First-principles data

orthorhombic CoRhAs2 (Pmn21, no. 31); PET-OMat-S (machine-learned potential); θD^el: 356.1 K
orthorhombic Ni5Al6 (Immm, no. 71); DFT (r2SCAN); θD^el: 551.6 K
tetragonal VCu (P4/mmm, no. 123); DFT (r2SCAN); θD^el: 390.9 K
tetragonal K2TiWN4 (I-4, no. 82); DFT (r2SCAN); θD^el: 325.2 K
rhombohedral SrScS2 (R-3m, no. 166); DFT (r2SCAN); θD^el: 433.8 K
monoclinic Cs4HClBr2 (P2/m, no. 10); vdW-DF-C09; θD^el: 125.7 K
monoclinic YbHOSe (P21/m, no. 11); DFT (PBEsol); θD^el: 269.6 K
NbW2CoAl2 (Pmma); DFT (PBEsol); θD^el: 286.0 K
orthorhombic TiNbGe2Si2 (F222, no. 22); DFT (PBEsol); θD^el: 571.6 K
Pt2ZnSi2 (C2/m); DFT-LDA; θD^el: 313.8 K
tetragonal Au2Ag3 (I4/mmm, no. 139); SevenNet-l3i5 (machine-learned potential); θD^el: 158.6 K
rhombohedral SrSnS2 (R-3m, no. 166); PET-OMAD-S (machine-learned potential); θD^el: 293.3 K
tetragonal ordered Cs0.5Rb0.5MgSb0.75As0.25 (I4mm, no. 107), in the Cs2K2Mg4Sb3As lattice; DFT (r2SCAN); θD^el: 185.3 K
HfMo5 (Cmmm), on the lattice of VMo5; DFT (r2SCAN); θD^el: 442.4 K
Hf2VRu (P4/mmm), on the lattice of Hf2TaRu; DFT (r2SCAN); θD^el: 308.1 K
Mg4La2PtCd (Amm2); DFT (r2SCAN); θD^el: 234.7 K